Computed values

Compound  Symmetry  Case  Theory  Result  measured
trigonal InAlN₂  P3m1  -  PBE  unit-cell parameter a 3.336 Å; c-axis length 5.500 Å; crystal density 5.318 g/cm^3; average nearest-neighbor distance 1.967 Å; minimum first-shell distance around In 2.115 Å; longest In bond length in the first coordination shell 2.203 Å  -
tetragonal MnCo₇  P4/mmm  -1% (110) biaxial strain  PBE  unit-cell parameter a 5.681 Å; c-axis length 2.762 Å; crystal density 8.708 g/cm^3; average nearest-neighbor distance 2.421 Å; minimum first-shell distance around Co 2.415 Å; longest Co bond length in the first coordination shell 2.460 Å  -
Hf5CN4  C2/m  -1% uniaxial strain along [010]  PBE  unit-cell parameter a 10.73 Å; lattice parameter b 3.191 Å; c-axis length 7.923 Å; crystal density 13.53 g/cm^3; average nearest-neighbor distance 2.252 Å; minimum first-shell distance around Hf 2.246 Å  -
tetragonal Cu₂Ga₃Al₃  P4̄m2  10 GPa  PBEsol  unit-cell parameter a 3.789 Å; c-axis length 7.679 Å; crystal density 6.283 g/cm^3; average nearest-neighbor distance 2.679 Å; minimum first-shell distance around Al 2.679 Å; longest Al bond length in the first coordination shell 2.700 Å  -
V3GeN  Cmcm  at 10 GPa  r2SCAN  unit-cell parameter a 2.985 Å; lattice parameter b 9.803 Å; c-axis length 7.667 Å; crystal density 7.089 g/cm^3; average nearest-neighbor distance 2.076 Å; minimum first-shell distance around Ge 2.502 Å  -
Zn3Ge3P4F4  Imm2  -  PBE  unit-cell parameter a 7.594 Å; lattice parameter b 7.703 Å; c-axis length 9.188 Å; crystal density 3.793 g/cm^3; average nearest-neighbor distance 2.131 Å  -
AuGaTe2  P4/nmm  +1.5% biaxial strain in the (001) plane  PBE  unit-cell parameter a 4.199 Å; c-axis length 11.54 Å; crystal density 8.520 g/cm^3; average nearest-neighbor distance 2.874 Å; minimum first-shell distance around Ga 2.866 Å; longest Ga bond length in the first coordination shell 2.969 Å  -
cubic Sn₄Ge₃C  P4̄3m  ε_[111] = -1.2%, uniaxial  PBEsol  unit-cell parameter a 5.827 Å; crystal density 5.916 g/cm^3; average nearest-neighbor distance 2.402 Å; minimum first-shell distance around Sn 2.275 Å; longest Sn bond length in the first coordination shell 2.283 Å; average lateral strain 0.301 %  -
WC-type NbN  P-6m2  -0.75% biaxial strain in the (11-20) plane  PBE  unit-cell parameter a 2.946 Å; c-axis length 2.859 Å; crystal density 8.211 g/cm^3; average nearest-neighbor distance 2.220 Å; minimum first-shell distance around N 2.220 Å; longest N bond length in the first coordination shell 2.229 Å  unstrained NbN (WC type, P-6m2): a = 2.95, c = 2.772 Å (N-deficient, NbN0.80-NbN0.90); unstrained NbN (fcc, Fm-3m): density = 8.4 g/cm³ (298 K)
trigonal In₃GaSe₂S₂  P3m1  +3% (0001) biaxial strain  PBE+D3(BJ)  unit-cell parameter a 3.994 Å; c-axis length 15.80 Å; crystal density 4.839 g/cm^3; average nearest-neighbor distance 2.580 Å; minimum first-shell distance around S 2.475 Å; longest S bond length in the first coordination shell 2.562 Å  -
orthorhombic AgInBi₂  Immm  -2% (001) biaxial strain  PBE  unit-cell parameter a 3.470 Å; lattice parameter b 4.584 Å; c-axis length 14.25 Å; crystal density 9.387 g/cm^3; average nearest-neighbor distance 2.996 Å; minimum first-shell distance around Bi 3.118 Å  -
WVS2Se2  P3m1  +1% biaxial strain in the (0001) plane  PBE+D3(BJ)  unit-cell parameter a 3.247 Å; c-axis length 12.14 Å; crystal density 6.843 g/cm^3; average nearest-neighbor distance 2.425 Å; minimum first-shell distance around Se 2.494 Å; longest Se bond length in the first coordination shell 2.538 Å  -
monoclinic Cu₂Cr₂V₂O₁₁  C2/m  -  PBE+U  unit-cell parameter a 15.67 Å; lattice parameter b 3.675 Å; c-axis length 8.491 Å; β (conventional cell) 122.4 deg  -
In2GaAlN4  P3m1  at 3 GPa  PBE  unit-cell parameter a 3.343 Å; c-axis length 11.00 Å; crystal density 5.963 g/cm^3; average nearest-neighbor distance 1.980 Å  -
orthorhombic Li₂CoAlF₇  Imma  -  PBE+U  unit-cell parameter a 7.228 Å; lattice parameter b 10.19 Å; c-axis length 6.893 Å  -
trigonal Sc₂TeSe  P3m1  ε_[11̄00] = -1.5%, uniaxial  PBE+D3(BJ)  unit-cell parameter a 3.804 Å; c-axis length 22.48 Å; crystal density 5.196 g/cm^3; average nearest-neighbor distance 2.760 Å; minimum first-shell distance around Te 2.791 Å; longest Te bond length in the first coordination shell 2.913 Å  -
tetragonal Mn₃Ag₂Cu₅  P4/mmm  -0.8% (001) biaxial strain  PBEsol  unit-cell parameter a 2.792 Å; c-axis length 16.83 Å; crystal density 8.838 g/cm^3; average nearest-neighbor distance 2.576 Å; minimum first-shell distance around Mn 2.530 Å; longest Mn bond length in the first coordination shell 3.191 Å  -
hexagonal Nd₃MnAlS₇  P6₃  -  PBE  unit-cell parameter a 10.01 Å; c-axis length 6.138 Å  a = 9.923, c = 6.07 Å
tetragonal LiVO₂  I4₁/amd  -  PBE  unit-cell parameter a 5.810 Å; c-axis length 8.349 Å; crystal density 4.237 g/cm^3; average nearest-neighbor distance 2.036 Å  LiVO2 (R-3m): density = 4.4 g/cm³
monoclinic ScInAlN₃  Cc  -  PBE  unit-cell parameter a 10.27 Å; lattice parameter b 5.910 Å; c-axis length 5.335 Å; crystal density 4.694 g/cm^3; average nearest-neighbor distance 1.988 Å  -
orthorhombic SrLaFe₂O₅  Pmc2₁  -  PBE+U  unit-cell parameter a 3.972 Å; lattice parameter b 7.892 Å; c-axis length 8.044 Å  -
GaAlN2  Pmc21  -1% uniaxial strain along [010]  PBEsol  unit-cell parameter a 3.159 Å; lattice parameter b 5.387 Å; c-axis length 5.106 Å; crystal density 4.767 g/cm^3; average nearest-neighbor distance 1.900 Å; minimum first-shell distance around Ga 1.941 Å  -
orthorhombic TiSnSe₄  Imma  -2.25% (001) biaxial strain  PBEsol  unit-cell parameter a 6.856 Å; lattice parameter b 7.508 Å; c-axis length 10.93 Å; crystal density 5.698 g/cm^3; average nearest-neighbor distance 2.576 Å; minimum first-shell distance around Sn 2.678 Å  -
HfNbCN  R3m  +3% uniaxial strain along [1-100]  r2SCAN  unit-cell parameter a 3.250 Å; c-axis length 15.57 Å; crystal density 10.59 g/cm^3; average nearest-neighbor distance 2.242 Å; minimum first-shell distance around N 2.268 Å; longest N bond length in the first coordination shell 2.330 Å  -
trigonal MgZnO₂  P3m1  P3m1-type order, 17% pairs of dissimilar atoms  LDA  unit-cell parameter a 3.227 Å; c-axis length 15.26 Å; crystal density 4.405 g/cm^3; average nearest-neighbor distance 1.951 Å  -
tetragonal Ba₂InVO₆  P4/mmm  -  r2SCAN  unit-cell parameter a 4.082 Å; c-axis length 8.206 Å; crystal density 6.515 g/cm^3; average nearest-neighbor distance 2.134 Å  -
rhombohedral PtCoOSe  R3m  ε_[11̄00] = +1.5%, uniaxial  PBE  unit-cell parameter a 3.173 Å; c-axis length 19.96 Å; crystal density 10.10 g/cm^3; average nearest-neighbor distance 2.075 Å; minimum first-shell distance around Pt 1.994 Å; longest Pt bond length in the first coordination shell 1.994 Å  -
CsTiBr3  P63/mmc  -  PBEsol  unit-cell parameter a 7.700 Å; c-axis length 5.811 Å; crystal density 4.680 g/cm^3; average nearest-neighbor distance 2.842 Å  a = 7.64, c = 6.16 Å (hexagonal)
orthorhombic In₄GaAs₅  Imm2  -  r2SCAN  unit-cell parameter a 4.256 Å; lattice parameter b 21.30 Å; c-axis length 6.020 Å; crystal density 5.500 g/cm^3; average nearest-neighbor distance 2.569 Å; minimum first-shell distance around Ga 2.463 Å  -
hawleyite (CdS)  -  8 GPa  PBEsol  unit-cell parameter a 5.638 Å; crystal density 5.354 g/cm^3; average nearest-neighbor distance 2.441 Å; minimum first-shell distance around Cd 2.441 Å; longest Cd bond length in the first coordination shell 2.441 Å; volume change -9.755 %  CdS (cubic, F-43m) at ambient pressure: a = 5.82 Å (X-ray diffraction), density = 4.82 g/cm³
hexagonal Ti₃AlC₂  P6₃/mmc  -  PBE  unit-cell parameter a 3.078 Å; c-axis length 18.65 Å; crystal density 4.222 g/cm^3; average nearest-neighbor distance 2.235 Å  a = 3.07, c = 18.58 Å (polycrystal), density = 4.24 g/cm³ (ceramic)
Sn2SSe3  P-3m1  at 1 GPa  r2SCAN+D3(BJ)  unit-cell parameter a 3.770 Å; c-axis length 23.98 Å; crystal density 5.698 g/cm^3; average nearest-neighbor distance 2.662 Å; minimum first-shell distance around S 2.601 Å; longest S bond length in the first coordination shell 2.601 Å  -